Calculated properties

Compound & Theory & Result \\
\hline
fourfold vacancy beside Nb and La in HfO2 at Δμ(O) = −4 eV & VASP (PBEsol, Makov-Payne) & thermal trap depth (1st electron) 1.74 eV; structural relaxation energy associated with the first electron 1.11 eV; U_eff 0.303 eV \\
fourfold-coordinated vacancy adjacent to Zr and Mg in Y$_{2}$O$_{3}$ at Δμ(O) = −2 eV & VASP (PBEsol, Makov-Payne) & thermal trap depth (1st electron) 1.72 eV; structural relaxation energy associated with the first electron 0.887 eV; U_eff 0.736 eV; BE 1.02 eV \\